[r2SCAN+rVV10 with HSE06 band edges] Ag2SnSeS2 (space group Cmc2_1), interstitial hydrogen atom (H_i), in the growth that favours it most (remark: further charges may be stable): formation energy with Fermi level in mid gap = 0.87 eV
[HSE06] ordered Hf0.5Zr0.5O2 (space group Pc), lanthanum atom occupying a hafnium lattice site complexed with a lanthanum atom occupying a hafnium lattice site (La_Hf–La_Hf), an ordered alloy (remark: the host may rearrange around La_Hf–La_Hf(0); La_Hf–La_Hf can rearrange into a lower defect): binding energy (positive if they attract) (La_Hf(0) + La_Hf(0) → La_Hf–La_Hf(0)) = 0.53 eV
[HSE06] CsTiF4 (100) surface (space group P4/nmm), top layer CsF, then F, from the bulk band edges: electron affinity = 0.07 eV
[HSE06] ZnInGaO4 (space group R3m), K on In's site (remark: further charges may be stable): zero phonon line (electron capture at charge -1) = 2.03 eV, relaxation energy (electron capture at charge -1) = 1.04 eV, mean phonon energy (electron capture at charge -1) = 44 meV, lower bound on the Huang Rhys factor (electron capture at charge -1) = 23.8, classical barrier to nonradiative capture (electron capture at charge -1) = 0.23 eV, emission peak if radiative (electron capture at charge -1) = 0.99 eV
[HSE06] Cd2Si2As3P (110) surface (space group C2), top layer a half layer of As, then Cd, from the bulk band edges: ionization potential = 4.85 eV
[HSE06] InSnTe (space group R-3m): calculated layer band gap = 0.86 eV
[r2SCAN+rVV10] SrCuBi (space group P6_3/mmc), dilute Si impurity (remark: it replaces Bi; with a chemical potential of -0.19 eV for the replaced atom): heat of solution from its element = 0.37 eV
[r2SCAN+rVV10] ZnNiTe (space group R3m): exfoliation energy = 23.7 meV/Å², exfoliation energy = 56 meV/atom, exfoliation energy from a better stacking = 24.9 meV/Å², layer states at Fermi level = 0.59 per eV per atom, layer step in vacuum level = 0.40 eV